With LDA+SOC, we obtain for zirconium tribromide in P6₃/mcm (remark: doubtful) a near-Fermi-level density of states (DOS, window half-width ≈ 0.4 eV) of 0.345 states/eV per atom.